First-principles data

YLuHgO2 in I4mm, no. 107 by HSE06 -> formation enthalpy -2.61 eV atom⁻¹
W4C3 in R3m, no. 160 by PBEsol -> formation enthalpy 0.07 eV atom⁻¹
AgCd2InS4 in I-42m by SevenNet-l3i5+D3(BJ) (machine-learned potential) -> formation enthalpy -0.59 eV atom⁻¹
Rh2AuZn3 in Cmmm by HSE06 -> formation enthalpy -0.52 eV atom⁻¹
ScZrSnN in P-3m1 by PBEsol -> formation enthalpy -1.35 eV atom⁻¹
RbCdSbBr3Cl3 in P1, no. 1 by HSE06 -> formation enthalpy -1.21 eV atom⁻¹
Ti6AuTe2 in P-62m, no. 189 by SG4 -> formation enthalpy -0.48 eV atom⁻¹
CdHg2Zn3S6 in Pmm2, no. 25 by r²SCAN -> formation enthalpy -0.69 eV atom⁻¹
TiIrRhIn in I-4m2, no. 119 by SCAN+rVV10 -> formation enthalpy -0.77 eV atom⁻¹
Li2H6S3O in Cm, no. 8 by r²SCAN (remark: doubtful: it includes the strain energy of another functional's geometry) -> formation enthalpy -0.66 eV atom⁻¹
ZrMoC2 in R3m by BLYP -> formation enthalpy -0.50 eV atom⁻¹
AuGeAs in P3m1, no. 156 by r²SCAN -> formation enthalpy 0.13 eV atom⁻¹
RbSr2TaO5 in Immm by SevenNet-l3i5 (machine-learned potential) -> formation enthalpy -2.74 eV atom⁻¹
CuGePTe in R3m, no. 160 by LDA -> formation enthalpy 0.00 eV atom⁻¹
KMg2Cd2Bi3 in R-3m, no. 166 by LDA (remark: doubtful: the cell isn't fully relaxed) -> formation enthalpy -0.24 eV atom⁻¹
Cu2HgSnS2Te2 in Fmm2 by r²SCAN -> formation enthalpy -0.25 eV atom⁻¹